Calculated properties

formula  symmetry  system  functional  remark  result
zircon-type YbAsO$_{4}$  -  under uniaxial strain of -3% in the [001] direction  MS2  -  CBM effective mass 0.41 mₑ
BaCdIn  C2/m, #12  -  r²SCAN  -  density of states N(E) averaged over approximately E$_{F}$ ± 0.2 eV 0.639 states/eV per atom
Co2Rh5Pt  I4/mmm  -  MS-PBEl  doubtful: it includes the strain energy of another functional's geometry  formation energy 0.0 eV per atom
Ga5Sn3  P4/mmm  -  PET-OMAD-S (machine-learned potential)  -  VRH shear modulus G 6.14 GPa; Hill Young's modulus E$_{H}$ 17.73 GPa; elastic stiffness c11 66.08 GPa; elastic stiffness c12 48.95 GPa; elastic stiffness c13 47.23 GPa; elastic stiffness c33 58.55 GPa
PbFCl-type NdSF  -  -  HSE06  -  net spin moment 1.0 μ_B/atom
SbSeBr  P6$_{3}$mc, #186  -  QSGW  -  computed E$_{g}$^dir 1.896 eV
Sc$_{4}$Sb$_{2}$Se$_{9}$  Cm, #8  -  HSE06+D3(BJ)  -  computed E$_{g}$^dir 1.376 eV
Li$_{7}$TaO$_{6}$  R3, #146  [11-20], [1-100] shear strain component = +3%  PBEsol  -  hole eff. mass (directional harmonic avg.) 1.152 mₑ; energy difference ΔE with respect to the unstrained lattice 1.294 meV atom⁻¹; σ$_{shear}$ 1.516 GPa